According to r²SCAN, an N atom (bonded to 5 Ti at 2.05 to 2.10 Å; 2.2 Å from the defect's centre; 4.2 Å into the electrode from the electrode's outer plane) at a Ti vacancy (4.2 Å into the electrode from the electrode's outer plane) in a stack of monoclinic HfO2(010) between TiN(001) electrodes with 3.7 more O per nm² (remark: one small model of the interface) has a q_Bader(N) in the ground state of -1.71 e.
According to DD-PBE0, O-vacancy defect in a-In-Sn-Zn-O of metal composition In:Sn:Zn = 3:1:2 (atomic) (averaged over sites) (remark: a learned potential made the glass; leaves out levels buried in the valence band, so may be too shallow; some of its traps are shallow in r2SCAN, and may ionise in a larger cell) has an occupied defect-state KS energy minus CBM energy, charge 0 of -1.53 eV.
According to r²SCAN, an O atom (bonded to 1 In, 2 Ga and 1 Zn; 2.48 Å from the defect) at an O vacancy (charge +2; the missing O was bonded to 1 Ga and 2 Zn; nearest metals Zn at 2.1 Å, Ga at 2.1 Å, Zn at 2.9 Å, In at 2.9 Å and Ga at 3.1 Å) in InGaZnO4 (amorphous, quench rate = 3 K/ps) (remark: such values missed their lab check; a learned potential made the glass; includes a lasting rearrangement of the glass) has an electric quadrupole coupling constant C_Q of the O-17 nucleus of 3.75 MHz and an asymmetry parameter of the nuclear quadrupole interaction of 0.62.
According to PBE0-D3(BJ)//ωB97X-D3(BJ), the gas-phase ion-pair formation e⁻ + TiF2(NMe2) → TiF2⁻ + NMe2⁺ (rearranged) + e⁻ (remark: not checked against measurements) has a 0 K thermochemical threshold energy of 8.62 eV.